Relaxed structures from a DFT study of these cases:
- atomic B on the stepped Ir(211) surface; 1.4 B atoms/nm²
- subsurface interstitial B under the stepped Ir(211) surface; 1.4 B atoms/nm²
- inward diffusion of B at the stepped Ir(211) surface; 1.4 B atoms/nm²
- outward diffusion of B at the stepped Ir(211) surface; 1.4 B atoms/nm²
- the transition state for diffusion of B into the stepped Ir(211) surface; 1.4 B atoms/nm²

They can include metastable forms, forms that only their symmetry keeps from distorting, and reference structures, such as a clean host or a free molecule. Many lattices were held, and may come from another functional. Learned potentials proposed many of the starting structures, and made any amorphous part.

A slab (1 B and 56 Ir atoms), relaxed in rev-vdW-DF2 with the first 16 atoms held:
57
Lattice="8.6346 0 0 -1.7269 8.4602 0 0 0 23.7" pbc="T T F"
Ir 4.317 1.762 5.5
Ir 6.044 3.878 5.5
Ir -0.864 5.993 5.5
Ir 0.864 8.108 5.5
Ir 6.908 1.41 6.288
Ir 0 3.525 6.288
Ir 1.727 5.64 6.288
Ir 3.454 7.755 6.288
Ir 0.864 1.058 7.076
Ir 2.59 3.173 7.076
Ir 4.317 5.288 7.076
Ir 6.044 7.403 7.076
Ir 3.454 0.705 7.865
Ir 5.181 2.82 7.865
Ir 6.908 4.935 7.865
Ir 0 7.05 7.865
Ir 6.064 0.336 8.621
Ir 7.791 2.451 8.625
Ir 0.882 4.568 8.621
Ir 2.61 6.682 8.626
Ir 1.742 2.109 9.424
Ir 3.463 4.216 9.424
Ir 5.192 6.335 9.432
Ir -1.715 8.451 9.432
Ir 4.328 1.753 10.203
Ir 6.053 3.871 10.204
Ir -0.853 5.984 10.207
Ir 0.871 8.099 10.204
Ir 6.918 1.404 10.983
Ir 0.01 3.518 10.977
Ir 1.736 5.631 10.977
Ir 3.462 7.745 10.983
Ir 0.869 1.058 11.782
Ir 2.594 3.17 11.794
Ir 4.318 5.281 11.782
Ir 6.052 7.396 11.781
Ir 3.452 0.709 12.547
Ir 5.176 2.821 12.547
Ir 6.897 4.942 12.549
Ir -0.01 7.059 12.549
Ir 6.057 0.342 13.298
Ir 7.794 2.45 13.324
Ir 0.89 4.561 13.33
Ir 2.613 6.679 13.324
Ir 1.746 2.095 14.203
Ir 3.477 4.216 14.203
Ir 5.208 6.294 14.236
Ir -1.671 8.444 14.236
Ir 4.322 1.758 14.874
Ir 6.041 3.872 14.861
Ir -0.815 5.952 14.884
Ir 0.868 8.112 14.861
Ir 6.875 1.476 15.623
Ir -0.051 3.548 15.574
Ir 1.695 5.685 15.574
Ir 3.383 7.774 15.623
B 5.485 7.86 15.608

A slab (1 B and 56 Ir atoms), relaxed in rev-vdW-DF2 with the first 16 atoms held:
57
Lattice="8.6346 0 0 -1.7269 8.4602 0 0 0 23.7" pbc="T T F"
Ir 4.317 1.762 5.5
Ir 6.044 3.878 5.5
Ir -0.864 5.993 5.5
Ir 0.864 8.108 5.5
Ir 6.908 1.41 6.288
Ir 0 3.525 6.288
Ir 1.727 5.64 6.288
Ir 3.454 7.755 6.288
Ir 0.864 1.058 7.076
Ir 2.59 3.173 7.076
Ir 4.317 5.288 7.076
Ir 6.044 7.403 7.076
Ir 3.454 0.705 7.865
Ir 5.181 2.82 7.865
Ir 6.908 4.935 7.865
Ir 0 7.05 7.865
Ir 6.064 0.339 8.622
Ir 7.793 2.45 8.625
Ir 0.881 4.566 8.622
Ir 2.606 6.685 8.625
Ir 1.735 2.107 9.436
Ir 3.457 4.213 9.412
Ir 5.199 6.346 9.412
Ir -1.717 8.453 9.437
Ir 4.32 1.756 10.199
Ir 6.055 3.869 10.187
Ir -0.856 5.991 10.199
Ir 0.867 8.104 10.21
Ir 6.921 1.407 10.99
Ir 0.006 3.513 10.99
Ir 1.728 5.632 10.987
Ir 3.462 7.756 10.987
Ir 4.274 5.324 11.691
Ir 0.867 1.055 11.801
Ir 2.594 3.165 11.79
Ir 6.053 7.401 11.791
Ir 5.18 2.758 12.533
Ir 6.969 4.948 12.533
Ir 3.453 0.713 12.558
Ir -0.007 7.05 12.557
Ir 6.071 0.329 13.344
Ir 0.893 4.562 13.343
Ir 2.619 6.675 13.341
Ir 7.801 2.444 13.359
B 5.087 4.66 13.512
Ir 1.738 2.078 14.207
Ir -1.688 8.457 14.208
Ir 3.331 4.169 14.473
Ir 5.218 6.478 14.473
Ir 4.31 1.748 14.908
Ir -0.849 6.004 14.908
Ir 0.853 8.117 14.874
Ir 6.127 3.811 15.098
Ir 6.867 1.397 15.609
Ir 0.006 3.57 15.609
Ir 1.654 5.729 15.628
Ir 3.354 7.81 15.628

A slab (1 B and 56 Ir atoms), relaxed in rev-vdW-DF2 with the first 16 atoms held:
57
Lattice="8.6346 0 0 -1.7269 8.4602 0 0 0 23.7" pbc="T T F"
Ir 4.317 1.762 5.5
Ir 6.044 3.878 5.5
Ir -0.864 5.993 5.5
Ir 0.864 8.108 5.5
Ir 6.908 1.41 6.288
Ir 0 3.525 6.288
Ir 1.727 5.64 6.288
Ir 3.454 7.755 6.288
Ir 0.864 1.058 7.076
Ir 2.59 3.173 7.076
Ir 4.317 5.288 7.076
Ir 6.044 7.403 7.076
Ir 3.454 0.705 7.865
Ir 5.181 2.82 7.865
Ir 6.908 4.935 7.865
Ir 0 7.05 7.865
Ir 6.059 0.335 8.62
Ir 7.79 2.45 8.626
Ir 0.88 4.564 8.627
Ir 2.605 6.683 8.619
Ir 1.738 2.11 9.44
Ir 3.474 4.235 9.399
Ir 5.189 6.334 9.426
Ir -1.721 8.449 9.421
Ir 4.325 1.757 10.197
Ir 6.046 3.867 10.207
Ir -0.857 5.989 10.208
Ir 0.87 8.103 10.209
Ir 6.909 1.396 10.982
Ir -0.005 3.516 10.99
Ir 1.738 5.626 10.978
Ir 3.473 7.735 10.972
Ir 0.854 1.045 11.797
Ir 2.571 3.176 11.788
Ir 4.322 5.279 11.779
Ir 6.054 7.404 11.79
Ir 5.182 2.817 12.547
Ir -0.01 7.059 12.549
Ir 3.435 0.693 12.562
Ir 6.884 4.939 12.552
Ir 6.063 0.324 13.322
Ir 7.773 2.445 13.321
Ir 0.853 4.575 13.319
Ir 2.616 6.676 13.318
B 2.548 2.318 13.697
Ir 0.041 0.04 14.238
Ir 5.208 6.357 14.194
Ir 3.435 4.226 14.272
Ir 6.019 3.883 14.874
Ir -0.888 5.981 14.866
Ir 0.854 7.984 14.916
Ir 4.346 1.745 14.961
Ir 1.67 1.854 15.399
Ir 6.86 1.455 15.577
Ir -0.104 3.578 15.587
Ir 1.666 5.638 15.582
Ir 3.419 7.772 15.578

A slab (1 B and 56 Ir atoms), relaxed in rev-vdW-DF2 with the first 16 atoms held:
57
Lattice="8.6346 0 0 -1.7269 8.4602 0 0 0 23.7" pbc="T T F"
Ir 4.317 1.762 5.5
Ir 6.044 3.878 5.5
Ir -0.864 5.993 5.5
Ir 0.864 8.108 5.5
Ir 6.908 1.41 6.288
Ir 0 3.525 6.288
Ir 1.727 5.64 6.288
Ir 3.454 7.755 6.288
Ir 0.864 1.058 7.076
Ir 2.59 3.173 7.076
Ir 4.317 5.288 7.076
Ir 6.044 7.403 7.076
Ir 3.454 0.705 7.865
Ir 5.181 2.82 7.865
Ir 6.908 4.935 7.865
Ir 0 7.05 7.865
Ir 6.062 0.338 8.629
Ir 7.79 2.455 8.624
Ir 0.879 4.567 8.624
Ir 2.609 6.683 8.629
Ir 0.016 0.006 9.401
Ir 1.731 2.111 9.437
Ir 3.451 4.213 9.401
Ir 5.192 6.336 9.423
Ir 4.326 1.76 10.212
Ir 6.045 3.873 10.204
Ir -0.859 5.993 10.204
Ir 0.868 8.1 10.212
Ir 6.92 1.41 10.981
Ir 0.013 3.514 10.994
Ir 1.73 5.629 10.98
Ir 3.455 7.754 10.976
Ir 0.864 1.041 11.792
Ir 2.607 3.176 11.792
Ir 4.331 5.267 11.797
Ir 6.067 7.393 11.798
Ir 3.442 0.715 12.546
Ir 6.922 4.923 12.549
Ir 5.18 2.841 12.555
Ir -0.021 7.047 12.555
Ir 6.07 0.334 13.342
Ir 7.795 2.445 13.334
Ir 0.89 4.564 13.333
Ir 2.613 6.676 13.343
B 4.829 6.632 13.368
Ir 1.748 2.098 14.212
Ir 3.499 4.237 14.265
Ir 6.911 8.414 14.265
Ir 4.321 1.755 14.862
Ir 6.054 3.808 14.904
Ir -0.793 5.997 14.904
Ir 0.872 8.106 14.862
Ir 5.303 6.245 15.26
Ir 6.873 1.432 15.599
Ir -0.02 3.542 15.583
Ir 1.698 5.67 15.599
Ir 3.368 7.825 15.66

A slab (1 B and 56 Ir atoms), relaxed in rev-vdW-DF2 with the first 16 atoms held:
57
Lattice="8.6346 0 0 -1.7269 8.4602 0 0 0 23.7" pbc="T T F"
Ir 4.317 1.762 5.5
Ir 6.044 3.878 5.5
Ir -0.864 5.993 5.5
Ir 0.864 8.108 5.5
Ir 6.908 1.41 6.288
Ir 0 3.525 6.288
Ir 1.727 5.64 6.288
Ir 3.454 7.755 6.288
Ir 0.864 1.058 7.076
Ir 2.59 3.173 7.076
Ir 4.317 5.288 7.076
Ir 6.044 7.403 7.076
Ir 3.454 0.705 7.865
Ir 5.181 2.82 7.865
Ir 6.908 4.935 7.865
Ir 0 7.05 7.865
Ir 6.052 0.325 8.631
Ir 7.735 2.497 8.552
Ir 0.892 4.581 8.631
Ir 2.614 6.679 8.642
Ir 1.852 2.133 9.401
Ir 6.916 8.334 9.401
Ir 3.473 4.233 9.456
Ir 5.182 6.326 9.456
Ir 4.332 1.753 10.227
Ir 6.045 3.877 10.225
Ir -0.85 5.98 10.227
Ir 0.886 8.09 10.231
B 0.025 1.742 10.26
Ir 1.758 5.633 11.022
Ir 3.467 7.726 11.023
Ir 6.807 1.366 11.077
Ir 0.023 3.633 11.077
Ir 2.619 3.168 11.85
Ir 4.328 5.279 11.836
Ir 6.055 7.376 11.85
Ir 0.935 0.999 11.972
Ir 3.478 0.7 12.586
Ir 5.18 2.828 12.593
Ir 6.9 4.933 12.593
Ir 0.01 7.028 12.586
Ir 6.076 0.311 13.394
Ir 7.799 2.445 13.402
Ir 0.911 4.56 13.394
Ir 2.631 6.665 13.385
Ir 1.761 2.1 14.289
Ir 3.482 4.212 14.262
Ir 5.204 6.322 14.261
Ir -1.705 8.43 14.289
Ir 4.335 1.755 14.919
Ir 6.052 3.872 14.915
Ir -0.852 5.977 14.919
Ir 0.886 8.089 14.914
Ir 6.859 1.448 15.633
Ir -0.046 3.566 15.634
Ir 1.673 5.68 15.638
Ir 3.404 7.801 15.638

A slab (1 B and 56 Ir atoms), relaxed in rev-vdW-DF2 with the first 16 atoms held:
57
Lattice="8.6346 0 0 -1.7269 8.4602 0 0 0 23.7" pbc="T T F"
Ir 4.317 1.762 5.5
Ir 6.044 3.878 5.5
Ir -0.864 5.993 5.5
Ir 0.864 8.108 5.5
Ir 6.908 1.41 6.288
Ir 0 3.525 6.288
Ir 1.727 5.64 6.288
Ir 3.454 7.755 6.288
Ir 0.864 1.058 7.076
Ir 2.59 3.173 7.076
Ir 4.317 5.288 7.076
Ir 6.044 7.403 7.076
Ir 3.454 0.705 7.865
Ir 5.181 2.82 7.865
Ir 6.908 4.935 7.865
Ir 0 7.05 7.865
Ir 6.07 0.323 8.629
Ir 7.775 2.45 8.637
Ir 0.882 4.582 8.637
Ir 2.625 6.678 8.629
Ir 1.675 2.157 9.339
Ir 3.472 4.232 9.443
Ir 5.2 6.33 9.444
Ir 6.909 8.443 9.442
Ir 4.445 1.776 10.179
Ir 6.061 3.88 10.224
Ir -0.863 5.976 10.224
Ir 0.876 7.98 10.178
B 2.589 1.411 11.027
Ir 6.928 1.398 11.019
Ir 0.003 3.523 11.019
Ir 1.743 5.623 11.02
Ir 3.488 7.728 11.021
Ir 4.345 5.282 11.826
Ir 6.056 7.378 11.826
Ir 0.768 1.022 11.908
Ir 2.606 3.273 11.908
Ir 5.197 2.827 12.595
Ir 6.906 4.937 12.58
Ir -0.002 7.034 12.595
Ir 3.522 0.65 12.693
Ir 6.096 0.318 13.375
Ir 7.787 2.463 13.389
Ir 0.873 4.569 13.389
Ir 2.636 6.656 13.375
Ir 1.747 2.1 14.306
Ir 3.486 4.219 14.275
Ir 5.205 6.327 14.269
Ir -1.708 8.433 14.276
Ir 4.337 1.767 14.933
Ir 6.055 3.871 14.926
Ir -0.854 5.985 14.926
Ir 0.865 8.089 14.934
Ir 6.861 1.446 15.635
Ir -0.052 3.57 15.633
Ir 1.684 5.682 15.635
Ir 3.412 7.791 15.628

A slab (1 B and 56 Ir atoms), relaxed in rev-vdW-DF2 with the first 16 atoms held:
57
Lattice="8.6346 0 0 -1.7269 8.4602 0 0 0 23.7" pbc="T T F"
Ir 4.317 1.762 5.5
Ir 6.044 3.878 5.5
Ir -0.864 5.993 5.5
Ir 0.864 8.108 5.5
Ir 6.908 1.41 6.288
Ir 0 3.525 6.288
Ir 1.727 5.64 6.288
Ir 3.454 7.755 6.288
Ir 0.864 1.058 7.076
Ir 2.59 3.173 7.076
Ir 4.317 5.288 7.076
Ir 6.044 7.403 7.076
Ir 3.454 0.705 7.865
Ir 5.181 2.82 7.865
Ir 6.908 4.935 7.865
Ir 0 7.05 7.865
Ir 6.062 0.336 8.626
Ir 7.788 2.456 8.618
Ir 0.881 4.57 8.615
Ir 2.612 6.682 8.627
Ir 1.732 2.119 9.417
Ir 3.462 4.223 9.427
Ir 5.193 6.333 9.435
Ir -1.716 8.453 9.42
Ir 4.321 1.761 10.205
Ir 6.049 3.877 10.207
Ir -0.859 5.987 10.206
Ir 0.865 8.103 10.208
Ir 6.918 1.404 10.975
Ir 0.009 3.521 10.98
Ir 1.732 5.633 10.977
Ir 3.464 7.744 10.985
Ir 0.875 1.054 11.761
Ir 2.595 3.184 11.79
Ir 4.333 5.292 11.814
Ir 6.052 7.386 11.794
Ir 3.451 0.713 12.547
Ir 5.176 2.838 12.55
Ir 6.888 4.945 12.559
Ir -0.033 7.045 12.562
Ir 6.067 0.323 13.294
Ir 7.818 2.439 13.299
Ir 0.862 4.578 13.328
Ir 2.608 6.682 13.3
Ir 1.765 2.14 14.19
Ir 3.485 4.277 14.202
Ir -1.699 8.448 14.165
Ir 4.306 1.747 14.865
Ir 6.04 3.796 14.883
Ir -0.915 5.996 14.944
Ir 0.853 8.103 14.855
B 5.512 7.549 15.314
Ir 6.87 1.441 15.558
Ir -0.059 3.549 15.559
Ir 1.685 5.699 15.567
Ir 3.367 7.796 15.563
Ir 4.878 5.734 15.882

A slab (1 B and 56 Ir atoms), relaxed in rev-vdW-DF2 with the first 16 atoms held:
57
Lattice="8.6346 0 0 -1.7269 8.4602 0 0 0 23.7" pbc="T T F"
Ir 4.317 1.762 5.5
Ir 6.044 3.878 5.5
Ir -0.864 5.993 5.5
Ir 0.864 8.108 5.5
Ir 6.908 1.41 6.288
Ir 0 3.525 6.288
Ir 1.727 5.64 6.288
Ir 3.454 7.755 6.288
Ir 0.864 1.058 7.076
Ir 2.59 3.173 7.076
Ir 4.317 5.288 7.076
Ir 6.044 7.403 7.076
Ir 3.454 0.705 7.865
Ir 5.181 2.82 7.865
Ir 6.908 4.935 7.865
Ir 0 7.05 7.865
Ir 6.066 0.336 8.626
Ir 7.788 2.447 8.625
Ir 0.883 4.575 8.632
Ir 2.614 6.69 8.621
Ir 1.745 2.102 9.427
Ir 3.468 4.215 9.428
Ir 5.189 6.338 9.428
Ir -1.721 8.448 9.424
Ir 4.338 1.745 10.215
Ir 6.042 3.865 10.216
Ir -0.861 5.981 10.193
Ir 0.864 8.101 10.205
Ir 6.917 1.399 10.983
Ir 0.011 3.509 10.963
Ir 1.728 5.645 10.963
Ir 3.467 7.749 10.98
Ir 0.821 1.061 11.781
Ir 2.595 3.17 11.791
Ir 4.314 5.3 11.77
Ir 6.03 7.408 11.771
Ir 3.459 0.693 12.535
Ir 6.937 4.916 12.504
Ir 5.218 2.726 12.603
Ir -0.008 7.095 12.553
Ir 7.805 2.473 13.33
Ir 0.921 4.613 13.302
Ir 2.64 6.711 13.352
B 5.22 0.77 13.673
Ir 5.248 6.213 14.06
Ir 8.551 0.027 14.156
Ir 1.712 2.14 14.188
Ir 3.458 4.242 14.181
Ir -0.866 6.004 14.825
Ir 6.069 3.909 14.867
Ir 0.691 8.201 14.857
Ir 4.281 1.848 15.128
Ir 4.265 8.087 15.195
Ir 0.051 3.678 15.579
Ir 1.665 5.768 15.623
Ir 7.063 1.758 15.732
Ir 2.336 7.928 16.665

A slab (1 B and 56 Ir atoms), relaxed in rev-vdW-DF2 with the first 16 atoms held:
57
Lattice="8.6346 0 0 -1.7269 8.4602 0 0 0 23.7" pbc="T T F"
Ir 4.317 1.762 5.5
Ir 6.044 3.878 5.5
Ir -0.864 5.993 5.5
Ir 0.864 8.108 5.5
Ir 6.908 1.41 6.288
Ir 0 3.525 6.288
Ir 1.727 5.64 6.288
Ir 3.454 7.755 6.288
Ir 0.864 1.058 7.076
Ir 2.59 3.173 7.076
Ir 4.317 5.288 7.076
Ir 6.044 7.403 7.076
Ir 3.454 0.705 7.865
Ir 5.181 2.82 7.865
Ir 6.908 4.935 7.865
Ir 0 7.05 7.865
Ir 6.064 0.334 8.629
Ir 7.788 2.447 8.624
Ir 0.882 4.572 8.635
Ir 2.614 6.69 8.623
Ir 1.746 2.102 9.428
Ir 3.467 4.216 9.428
Ir 5.186 6.339 9.427
Ir -1.718 8.446 9.42
Ir 4.331 1.743 10.222
Ir 6.043 3.864 10.215
Ir -0.858 5.981 10.19
Ir 0.871 8.104 10.212
Ir 6.922 1.39 10.97
Ir 0.008 3.504 10.968
Ir 1.727 5.645 10.967
Ir 3.459 7.758 11.004
Ir 0.845 1.049 11.779
Ir 2.594 3.179 11.793
Ir 4.309 5.305 11.766
Ir 6.029 7.405 11.761
Ir 6.949 4.925 12.501
Ir -0.005 7.083 12.548
Ir 3.465 0.702 12.563
Ir 5.183 2.764 12.584
Ir 7.793 2.434 13.312
Ir 0.92 4.616 13.314
Ir 2.637 6.734 13.36
B 6.043 1.304 13.966
Ir 5.239 6.212 14.046
Ir 1.695 2.128 14.168
Ir 3.45 4.233 14.19
Ir 6.817 8.457 14.173
Ir -0.871 5.998 14.82
Ir 0.716 8.195 14.836
Ir 6.066 3.942 14.876
Ir 4.261 1.771 15.001
Ir 4.209 8.055 15.164
Ir 0.057 3.681 15.589
Ir 1.661 5.751 15.623
Ir 7.029 1.77 15.807
Ir 2.312 7.9 16.695

A slab (1 B and 56 Ir atoms), relaxed in rev-vdW-DF2 with the first 16 atoms held:
57
Lattice="8.6346 0 0 -1.7269 8.4602 0 0 0 23.7" pbc="T T F"
Ir 4.317 1.762 5.5
Ir 6.044 3.878 5.5
Ir -0.864 5.993 5.5
Ir 0.864 8.108 5.5
Ir 6.908 1.41 6.288
Ir 0 3.525 6.288
Ir 1.727 5.64 6.288
Ir 3.454 7.755 6.288
Ir 0.864 1.058 7.076
Ir 2.59 3.173 7.076
Ir 4.317 5.288 7.076
Ir 6.044 7.403 7.076
Ir 3.454 0.705 7.865
Ir 5.181 2.82 7.865
Ir 6.908 4.935 7.865
Ir 0 7.05 7.865
Ir 6.069 0.332 8.612
Ir 7.794 2.458 8.621
Ir 0.884 4.566 8.627
Ir 2.604 6.677 8.621
Ir 1.726 2.107 9.442
Ir 3.461 4.232 9.442
Ir 5.203 6.334 9.432
Ir -1.712 8.44 9.432
Ir 4.273 1.799 10.131
Ir 6.059 3.887 10.207
Ir -0.85 5.981 10.214
Ir 0.857 8.091 10.207
Ir 7.026 1.428 10.954
Ir 0.012 3.529 11.004
Ir 1.725 5.627 11.004
Ir 3.46 7.635 10.954
Ir 0.865 1.047 11.812
B 5.195 1.045 11.839
Ir 2.585 3.177 11.822
Ir 4.327 5.288 11.813
Ir 6.07 7.381 11.819
Ir 6.919 4.94 12.569
Ir -0.003 7.038 12.569
Ir 3.336 0.687 12.651
Ir 5.175 2.938 12.652
Ir 7.813 2.446 13.38
Ir 0.891 4.56 13.36
Ir 2.619 6.661 13.38
Ir 6.143 0.271 13.505
Ir 5.213 6.306 14.248
Ir -1.682 8.437 14.247
Ir 1.743 2.11 14.251
Ir 3.462 4.216 14.251
Ir 4.334 1.749 14.947
Ir 6.072 3.879 14.934
Ir -0.848 5.981 14.911
Ir 0.868 8.082 14.934
Ir -0.036 3.571 15.634
Ir 1.675 5.667 15.634
Ir 6.881 1.477 15.652
Ir 3.383 7.768 15.651

A slab (1 B and 56 Ir atoms), relaxed in rev-vdW-DF2 with the first 16 atoms held:
57
Lattice="8.6346 0 0 -1.7269 8.4602 0 0 0 23.7" pbc="T T F"
Ir 4.317 1.762 5.5
Ir 6.044 3.878 5.5
Ir -0.864 5.993 5.5
Ir 0.864 8.108 5.5
Ir 6.908 1.41 6.288
Ir 0 3.525 6.288
Ir 1.727 5.64 6.288
Ir 3.454 7.755 6.288
Ir 0.864 1.058 7.076
Ir 2.59 3.173 7.076
Ir 4.317 5.288 7.076
Ir 6.044 7.403 7.076
Ir 3.454 0.705 7.865
Ir 5.181 2.82 7.865
Ir 6.908 4.935 7.865
Ir 0 7.05 7.865
Ir 6.063 0.34 8.626
Ir 7.792 2.45 8.623
Ir 0.884 4.564 8.626
Ir 2.614 6.681 8.62
Ir 1.74 2.106 9.438
Ir 3.465 4.22 9.437
Ir 5.192 6.339 9.425
Ir -1.718 8.455 9.429
Ir 4.321 1.754 10.214
Ir 6.054 3.879 10.199
Ir -0.855 5.989 10.201
Ir 0.862 8.086 10.177
Ir 6.917 1.402 10.98
Ir 0.007 3.522 10.976
Ir 1.73 5.639 10.983
Ir 3.46 7.75 10.976
Ir 0.872 1.054 11.801
Ir 2.596 3.178 11.809
Ir 4.32 5.291 11.795
Ir 6.065 7.386 11.776
Ir 3.444 0.734 12.548
Ir 5.194 2.83 12.541
Ir 6.894 4.939 12.547
Ir -0.003 7.055 12.532
Ir 6.086 0.361 13.308
Ir 7.806 2.445 13.344
Ir 0.872 4.573 13.329
Ir 2.614 6.668 13.331
Ir 1.748 2.122 14.234
Ir 3.448 4.266 14.177
Ir 5.195 6.369 14.184
Ir -1.722 8.458 14.201
B 4.305 0.874 14.472
Ir 6.049 3.9 14.89
Ir -0.887 5.976 14.868
Ir 0.798 8.075 14.884
Ir 6.736 1.519 15.579
Ir -0.046 3.571 15.59
Ir 1.647 5.688 15.595
Ir 3.413 7.804 15.605
Ir 4.154 2.354 15.737
